Calculated properties

When a Pt substitutional on Au (Pt(Au)) in B11 TiAu (1-in-16 replacement) is calculated with r²SCAN, the lattice parameter a is 3.325 Å, the unit cell dimension c is 6.071 Å, the average distance from the dopant site to its 14 nearest neighbors is 2.974 Å and the ΔV_atom/V_atom is -0.305 %.

We ran r²SCAN on C substituting for N (site 2 of 2) in B5N4P [I-4m2] (25% C) and found that its unit cell dimension c is 20.00 Å, its average distance from the dopant site to its 4 nearest neighbors is 1.625 Å and its ΔV_atom/V_atom is 2.110 %.

We ran HSE06+D3 on a sheet of Sb2SSeTe [Cm] (1 layer) and found that its calculated direct band gap is 1.233 eV.

When Na2Li3RuO4 [C2] is calculated with r²SCAN, the average electron effective mass is 2.96 m0.

When BaMg2Au(11-20) surface [R3m] (4.8 Å slab) is calculated with r²SCAN+SOC, the work function is 2.56 eV.

We ran r²SCAN on Au6Ag2Zn3(100) surface [C2/m] (9.2 Å slab) and found that its work function is 4.59 eV.

When a neutral Ni-site vacancy (V(Ni)) (next to 6 Fe, 2 Ni and 4 Pt) in MnFe4Pt3Ni4 [Pmmm] (48-atom host supercell) is calculated with r²SCAN+rVV10, the density of states N(E) averaged over approximately E_F ± 0.4 eV is 0.593 states/eV per atom, the electron spin polarization in an energy window around E_F is -53.66 %, the net spin magnetic moment per cell is 82.13 Bohr magnetons and the largest local spin magnetic moment μ_spin is 3.912 Bohr magnetons.

When a Ge substitutional on Si (Ge(Si)) (next to 6 Fe, 1 Mn and 6 Si) in MnFe3Si4 [R3] (1-in-16 replacement) is calculated with GGA-PBEsol, the substitution energy is 1.02 eV.

We ran GGA-PBEsol on a Cd substitutional on Zn (Cd(Zn)) (site 2 of 3) in ScHf2Zn9 [C2/m] (1-in-27 replacement) and found that its density of states N(E) averaged over approximately E_F ± 0.4 eV is 0.630 states/eV per atom.

We ran GGA-PBEsol on Ge substituting for N (5-fold site) in CsLi2H6N3 [Cmcm] (1 in 12) (remark: doubtful) and found that its calculated widest DOS gap near the Fermi level E_F is 0.933 eV.

We ran M06-SX on a Sb substitutional on Ag (Sb(Ag)) in chalcopyrite AgAlS2 (1-in-10 replacement) and found that its calculated widest DOS gap near the Fermi level E_F is 1.915 eV and its calculated HOMO-LUMO gap is 1.915 eV. In experiments on undoped AgAlS2 (chalcopyrite, I-42d), the band gap is 3.13 eV.

When Zr2TaSnSe8 [Pm] is calculated with r²SCAN+D3(BJ), the density of states N(E) averaged over approximately E_F ± 0.4 eV is 0.227 states/eV per atom.

We ran r²SCAN+SOC on a neutral native Pt interstitial (Pt(i)) in Sr8PtBi5 [I-4] (relative to the pure elements, supercell of 28 atoms) (remark: doubtful: it includes the strain energy of another functional's geometry) and found that its formation energy E_f is 0.01 eV.

We ran r²SCAN+rVV10 on a Cr substitutional on Si (Cr(Si)) in beta-cristobalite SiO2 [I-42d] (1-in-16 replacement) and found that its substitution energy is 3.86 eV.

When a neutral O vacancy (site 2 of 4) in SrCaU2O8 [P2/m] (24-atom cell) is calculated with B3PW91 (remark: doubtful), the calculated widest DOS gap near the Fermi level E_F is 1.423 eV and the calculated HOMO-LUMO gap is 1.423 eV.

We ran SOGGA11 on Cs2KTiF6 [Fm-3m] and found that its density of states N(E) averaged over approximately E_F ± 0.4 eV is 0.423 states/eV per atom, its electron spin polarization in an energy window around E_F is 99.37 % and its largest local spin magnetic moment μ_spin is 0.895 Bohr magnetons.

We ran GGA-PBEsol on a neutral Zr-on-Bi antisite in Hf3Zr3AlBi2 [P-62m] (27-atom cell) and found that its density of states N(E) averaged over approximately E_F ± 0.4 eV is 0.672 states/eV per atom.

When Ta2WMoP4(11-20) surface [P-6m2] (8.1 Å slab) is calculated with SevenNet-0 (machine-learned potential), the γ_surf is 1.45 J/m^2.

We ran r²SCAN on a neutral Al-on-Cr antisite in CrPt2Al [P4/mmm] (32-atom cell, from the pure elements) and found that its formation energy E_f is -1.40 eV.

When a neutral Sc-site vacancy (V(Sc)) (4-fold site) in MgYSc4Se8 [R3m] (relative to the pure elements, supercell of 28 atoms) is calculated with HSE (remark: doubtful: it includes the strain energy of another functional's geometry), the formation energy E_f is 2.71 eV.

We ran r²SCAN on LiBaSr3B3N6 [R-3m] and found that its E_form is -1.30 eV per atom.

When a 2D slab of ThBrCl [P2_1/m] (2-layer) is calculated with TASK, the density of states N(E) averaged over approximately E_F ± 0.2 eV is 0.418 states/eV per atom.

When rhombohedral BiFeO3 [R3c] is calculated with DD-r²SCANH, the calculated widest DOS gap near the Fermi level E_F is 2.842 eV, the calculated HOMO-LUMO gap is 2.842 eV and the largest local spin magnetic moment μ_spin is 3.987 Bohr magnetons. When BiFeO3 (R3c) is measured, the ordered moment is 3.7 μB (perovskite, for Fe, neutron diffraction).

We ran MS-B86bl on a Bi substitutional on W (Bi(W)) (next to 1 S and 5 Se) in TaW3S3Se5 [P1] (1-in-6 replacement) (remark: doubtful: it includes the strain energy of another functional's geometry) and found that its substitution energy is 4.98 eV.